An O atom (bonded to 2 In and 1 Zn at 1.96 to 2.06 Å) in InGaZnO4 (amorphous, low density, 5.53 g/cm³) (undefected host, quenched structure no. 6) was studied in LAK on r2SCAN geometries (remark: such values missed their lab check; a learned potential made the glass), where its C_Q (e²qQ/h) of ¹⁷O equals 4.86 MHz.